Computed values

Compound; System; Method; Remark; Result
a-Si₃N₄ surface bearing 4.3 NH₂ groups and 4.3 NH groups per nm²; "reaction [C5H7O2]* + Hf(NMe2)4 → NMe2* + [C5H7O2]Hf(NMe2)3 (Hf(NMe2)4 = tetrakis(dimethylamido)hafnium) at a full inhibitor layer of acetylacetone (enol) (bound by Hacac + NH2* → C5H7O2* + NH3; 3.4 per nm²), less one molecule per cell,, 1.16 nm² slab cell, gas phase at 10 Pa"; transition-state theory on optB88-vdW//r2SCAN+rVV10; "not checked against measurements; from a constrained structure, not a true saddle; its edge-sharing tetrahedra may be unusually reactive; one patch of a glass that a learned potential made; the slab has a lower form; with estimated vibrations"; log10 of the forward rate constant from the adsorbed state (s⁻¹) at 250 °C -25.8
a-HfO₂ slab with 6.7 surface OH per nm²; reaction Ru(C6H6)(chd) → Ru(C6H6)* + chd (Ru(C6H6)(chd) = (benzene)(1,3-cyclohexadiene)ruthenium), 1.19 nm² slab cell, gas phase at 10 Pa; transition-state theory on optB88-vdW//r2SCAN+rVV10; "r2SCAN+rVV10 missed its lab check on sticking probabilities; a higher saddle may lie on the way; a lower path may exist; a structure isn't fully relaxed; crowded by its periodic images; one patch of a glass that a learned potential made; the saddle covers only part of the step; the saddle may be that of another motion; with estimated vibrations"; log10 of the forward rate constant from the adsorbed state (s⁻¹) at 250 °C -14.3
bare (110) face of tungsten; "reaction [C3H8N]* + HfCl4 → Cl* + [C3H8N]HfCl3* at a full inhibitor layer of trimethylamine (bound by NMe3 → C3H8N* + ½ H2; 3.4 per nm²), 1.48 nm² slab cell, gas phase at 10 Pa"; transition-state theory on optB88-vdW//r2SCAN+rVV10; "not checked against measurements; includes a rearrangement of the surface; the top may be a constrained point on the way into the layer; with estimated vibrations"; log10 of the forward rate constant from the adsorbed state (s⁻¹) at 250 °C 7.3
amorphous SiO2 with 4.1 OH per nm², carrying the product of O-H* + RuCpEt(CO)2 → O-Ru(C5H5)(CO)2* + C2H6; reaction Ru(C5H5)(CO)2* + H2 → RuH(CO)2* + CpH, 1.45 nm² cell, gas at 10 Pa; transition-state theory on HSE06-D3(BJ)//r2SCAN+rVV10; "not checked against measurements; one patch of a glass that a learned potential made; the precursor's own reaction is doubtful; the slab has a lower form; with estimated vibrations"; log10 of the forward rate constant from the adsorbed state (s⁻¹) at 250 °C -6.4
a-Al₂O₃ slab with 7.2 surface OH per nm²; "reaction O-H* + MoO2Cl2 → O-MoO2Cl* + HCl at a full inhibitor layer of methanethiol (bound by MeSH + OH* → CH3S* + H2O; 4.5 per nm²), 1.11 nm² slab cell, gas phase at 10 Pa"; transition-state theory on rev-vdW-DF2//r2SCAN+rVV10; "not checked against measurements; one patch of a glass that a learned potential made; the slab has a lower form; with estimated vibrations"; log10 of the forward rate constant from the adsorbed state (s⁻¹) at 400 °C 2.5
bare (0001) face of ruthenium; reaction phenol → C6H5O* + H* (by C-H scission), 1.01 nm² slab cell, gas phase at 10 Pa; transition-state theory on rev-vdW-DF2//r2SCAN+rVV10; "this method missed its lab check on sticking probabilities; with estimated vibrations"; log10 of the forward rate constant from the adsorbed state (s⁻¹) at 250 °C 6.4